Computed values

At the HSE06 level, N on C's site next to a vacancy of Si in 4H-SiC [P63mc] (4H polytype, charge -1, spin 1, on the hexagonal site of C and the quasi-cubic site of Si, about Cs symmetry, nucleus: Si with 4 C at 1.82 to 1.90 Å, 1.82 Å from the atom with the most spin, mean of 2 alike, the lower in isotropic coupling's size of 2 such) shows a site spin magnetisation (Voronoi-cell integration) of 0.001 electrons, a l = 0 projected spin population in the atom's PAW sphere of -0.003 electrons, a site-projected net spin of p character (PAW sphere) of -0.007 electrons and an integrated d spin density inside the atomic PAW sphere of 0.007 electrons.
At the HSE06 level, Cu incorporated on the Si sublattice in orthorhombic Si2N2O [Cmc21] (charge -2, spin 1/2, about C1 symmetry, nucleus: Si with 1 O at 1.63 Å and 3 N at 1.65 to 1.74 Å, 2.98 Å from the atom with the most spin) shows a site spin magnetisation (Voronoi-cell integration) of 0.003 electrons, a l = 0 projected spin population in the atom's PAW sphere of -0.001 electrons and an integrated d spin density inside the atomic PAW sphere of 0.002 electrons.
According to r2SCAN on HSE06 geometries, a defect pair of the N vacancy and the H interstitial in β-Si3N4 [P63/m] (charge -3, spin 1/2, on the N site with 3 Si at a mean 1.74 Å, about Cs symmetry, nucleus: Si with 3 N at 1.83 Å and 1 Si at 2.38 Å, 2.38 Å from the atom with the most spin, mean of 2 alike) has a site spin magnetisation (Voronoi-cell integration) of 0.189 electrons.
According to r2SCAN on HSE06 geometries, the Ge interstitial in diamond cubic Si (charge +1, spin 1/2, about C3v symmetry, nucleus: Ge with 7 Si at 2.46 to 2.71 Å, part of the defect and with the most spin) (remark: this charge is never the stable one; probably depends on the cell's size) has a site spin magnetisation (Voronoi-cell integration) of 0.168 electrons.
At the DD-PBE0 on HSE06 geometries level, a defect pair of Sn incorporated on the Si sublattice and the O vacancy in α-quartz SiO2 [P3221] (charge +1, spin 1/2, about C1 symmetry, nucleus: Sn with 3 O at 1.93 to 1.95 Å, part of the defect and with the most spin) (remark: this charge is never the stable one) shows a site spin magnetisation (Voronoi-cell integration) of 0.651 electrons.
At the PBEsol on HSE06 geometries level, a native O interstitial in ferroelectric orthorhombic HfO2 (charge -1, spin 1/2, about C1 symmetry, nucleus: Hf with 8 O at 2.06 to 2.49 Å, 2.1 Å from the atom with the most spin) (remark: this charge is never the stable one; the electron may be partly the host's own) shows a site spin magnetisation (Voronoi-cell integration) of -0.008 electrons.
According to DD-PBE0 on HSE06 geometries, the Fe interstitial in wurtzite GaN [P63mc] (charge +1, spin 3/2, about C3v symmetry, nucleus: Fe with 3 N at 2.11 Å and 6 Ga at 2.29 to 2.53 Å, part of the defect and with the most spin) has a site spin magnetisation (Voronoi-cell integration) of 2.745 electrons.
According to PBEsol on HSE06 geometries, a defect pair of Hf incorporated on the In sublattice and the Zn vacancy in monoclinic InGaZnO4 [P2/m] (Ga and Zn ordered in rows, charge 0, spin 1/2, on the In site with 6 O at a mean 2.19 Å, about C1 symmetry, nucleus: Ga with 4 O at 1.84 to 1.88 Å, 2.42 Å from the atom with the most spin) (remark: this charge is never the stable one) has a site spin magnetisation (Voronoi-cell integration) of -0.003 electrons.
According to DD-PBE0 on HSE06 geometries, Mn incorporated on the Zn sublattice in wurtzite ZnO [P63mc] (charge +1, spin 2, about Cs symmetry, nucleus: Mn with 4 O at 1.88 to 1.94 Å, part of the defect and with the most spin) has a site spin magnetisation (Voronoi-cell integration) of 3.723 electrons.
According to HSE06, a defect pair of the Si vacancy and the H interstitial in zinc-blende SiGe (an ordered alloy, charge 0, spin 1/2, about Cs symmetry, nucleus: Si with 4 Ge at 2.40 Å, 6.05 Å from the atom with the most spin) has a site spin magnetisation (Voronoi-cell integration) of 0.017 electrons, a l = 0 projected spin population in the atom's PAW sphere of 0.001 electrons and a site-projected net spin of p character (PAW sphere) of 0.006 electrons.
According to DD-PBE0 on HSE06 geometries, a native O interstitial in hexagonal La2O3 (charge -1, spin 1/2, about C2h symmetry, nucleus: La with 7 O at 2.27 to 2.80 Å, 4.89 Å from the atom with the most spin, mean of 4 alike) (remark: this charge is never the stable one) has a site spin magnetisation (Voronoi-cell integration) of 0.000 electrons.
At the HSE06 level, the divacancy in α-Ge (at the measured lattice, charge -2, spin 1, about C2h symmetry, nucleus: Ge with 4 Ge at 2.45 to 2.49 Å, 4.41 Å from the atom with the most spin, mean of 2 alike) (remark: the ground state is unsure; probably depends on the cell's size) shows a site spin magnetisation (Voronoi-cell integration) of 0.015 electrons, a l = 0 projected spin population in the atom's PAW sphere of 0.003 electrons, a site-projected net spin of p character (PAW sphere) of 0.003 electrons and an integrated d spin density inside the atomic PAW sphere of 0.001 electrons.